Simulation summary

Within r²SCAN, layered hexagonal (held flat) AlN with Zn on 8.33% of the cation sites and Ti on 8.33% of the cation sites (stress-free, one quasi-random Al40Zn4Ti4N48 cell) (remark: not checked against measurements) is found to have an energy above the wurtzite phase of 185.1 meV per formula unit. cyclo[CH2CH2CH2CH2CH2CH2] on Ru/Si-terminated RuSi(110) in the CsCl structure type was studied in optB88-vdW//rev-vdW-DF2 (remark: the same calculation in rev-vdW-DF2 missed its lab check), where its E_ad (negative = bound) equals -0.64 eV and its ΔE_f [CH4(g)/H2(g) reference] equals 3.19 eV. An In atom (bonded to 5 O; 3.14 Å from the defect) at interstitial H (charge -1; as a hydroxyl; nearest metals Ga at 2.4 Å, Zn at 2.6 Å, Ga at 2.6 Å, Ga at 2.6 Å and In at 2.9 Å) in amorphous In-Ga-Zn oxide (In:Ga:Zn = 2:1:1) was studied in LAK on r²SCAN geometries (remark: such values missed their lab check, which had only other elements; a learned potential made the glass; the structure isn't a minimum in HSE06; metals trap two of the electrons, and in HSE06 such forms are almost never as stable as charge +1; includes a lasting rearrangement of the glass), where its ¹¹⁵In quadrupolar coupling constant C_Q equals -152 MHz. Within r²SCAN, interstitial H next to interstitial O in beta-Ga2O3 (C2/m) (charge -1, atom: O with 1 H at 0.99 Å, 3 Ga at 1.90 to 2.14 Å and 4 O at 2.29 to 2.39 Å, part of the defect) is found to have a ground-state q_Bader(O) of -1.37 e.